Compound	Space group	Functional	Bulk modulus B0 [GPa]	lab value
ReZnB4C16N16	P-3m1, No. 164	r²SCAN+rVV10	22	-
Hf5Te4	I4/m, No. 87	r²SCAN+rVV10	88	-
Mg4Ti5TaO16	P1	DFT-r2SCAN	135	-
LaGeBi	Cmcm	r²SCAN+rVV10	64	-
TcMo2Se3	P2_1/m, No. 11	DFT-r2SCAN	25	-
Ti7LiN8	Pmmm, No. 47	DFT-r2SCAN	271	-
InZnTi2	P4/mmm, No. 123	DFT-r2SCAN	105	-
Al2SiS	I-42d, No. 122	r²SCAN+rVV10	73	-
SrTlAsO4	P2_12_12_1, No. 19	DFT-r2SCAN	64	-
Zr2Be17	R-3m	r²SCAN+rVV10	131	-
Ni2USi2	I4/mmm, No. 139	DFT-r2SCAN	147	-
Cr2Ti	Fd-3m, No. 227	DFT-r2SCAN	212	Cr2Ti (C14, P63/mmc): bulk modulus 159 GPa
tetragonal SnZnNa2S4	-	DFT-r2SCAN	33	-
Ta3YN6	Pmc2_1, No. 26	DFT-r2SCAN	277	-
OsCoCa2Si2	P-4m2, No. 115	DFT-r2SCAN	73	-
K3SbSe4	I-43m, No. 217	r²SCAN+rVV10	18	-
InCd3SbTe3	R3m, No. 160	r²SCAN+rVV10	42	-
GaMo2C MAX phase	P6_3/mmc, No. 194	DFT-PBEsol	208	-
W4HfO12	I4/mmm, No. 139	r²SCAN+U	174	-
CdCs2S2	Ibam, No. 72	r²SCAN+rVV10	25	-
TaAg3Te4	P-43m, No. 215	DFT-r2SCAN	20	-
Ho4SiTe3	Cmmm	r²SCAN+rVV10	70	-
LaRu3B2	P6/mmm	DFT-PBEsol	230	-
MnSb3	Im-3, No. 204	DFT-r2SCAN	41	-
W2V2TaSi10	C2, No. 5	DFT-r2SCAN	208	-
ordered Ga1.5Al0.5O3	R-3, No. 148	r²SCAN+rVV10	244	-
Cu2YLiSb2	P-3m1, No. 164	r²SCAN+rVV10	77	-
Ho5SbTe5	C2/m, No. 12	r²SCAN+rVV10	57	-
Sc4SbS2	Cmcm, No. 63	DFT-r2SCAN	91	-
ZrSr7Si6O21	R-3, No. 148	DFT-r2SCAN	89	-
InTi2N	P6_3/mmc, No. 194	DFT-PBEsol	150	-
ZrIn2Se3	P2_1/m, No. 11	r²SCAN+rVV10	24	-